First-principles data

1. amorphous InGaZnO4 with a low mass density of 5.24 g cm⁻³, Zn atom (bonded to 4 O; to 3 O without the defect; 3.43 Å from the defect) at interstitial H (charge +1; as a hydroxyl; nearest metals Ga at 2.3 Å, Zn at 2.5 Å, In at 2.6 Å, Ga at 2.8 Å and Zn at 3.4 Å): DFT (r2SCAN) (remark: such values missed their lab check; a learned potential made the glass; includes a lasting rearrangement of the glass; the sign means little, as η is near 1) C_Q (e²qQ/h) of ⁶⁷Zn -26.4 MHz, quadrupolar asymmetry parameter ηQ 0.91
2. a-InGaZnO (In:Ga:Zn = 1:1:4), Zn atom (bonded to 3 O; 3.81 Å from the defect) at an O vacancy (charge 0; the missing O was bonded to 1 In, 1 Ga and 1 Zn; nearest metals Ga at 1.4 Å, In at 1.8 Å, Zn at 2.5 Å, In at 3.5 Å and In at 3.5 Å): DFT (r2SCAN) (remark: such values missed their lab check; a learned potential made the glass) C_Q (e²qQ/h) of ⁶⁷Zn 53.7 MHz, quadrupolar asymmetry parameter ηQ 0.29
3. a-InGaZnO (In:Ga:Zn = 1:1:2), Zn atom (bonded to 4 O; 3.71 Å from the defect) at interstitial H (charge +1; as a hydroxyl; nearest metals Zn at 2.4 Å, Zn at 2.6 Å, Zn at 2.9 Å, In at 2.9 Å and In at 3.4 Å): DFT (r2SCAN) (remark: such values missed their lab check; a learned potential made the glass) C_Q (e²qQ/h) of ⁶⁷Zn 26.6 MHz, quadrupolar asymmetry parameter ηQ 0.53